Computed values

According to PBE+U, Mg4V2O7 [Cmce] has a ΔE_f of -2.63 eV per atom. According to r2SCAN, Ba3TaTi2O9 [P4/mmm] ((001) in-plane biaxial strain of -1%) has a strain along the (001) plane normal of 0.769 %. According to r²SCAN+rVV10, Ni3Au3Sn2 [R-3m] (under biaxial strain of +3% in the (10-10) plane, other dimensions fixed) has a density of states N(E) averaged over approximately E_F ± 0.2 eV of 0.477 states/eV per atom. At the HSE06@PBE level, Li2TaNbS6 [R3] shows a theoretical energy band gap of 1.77 eV.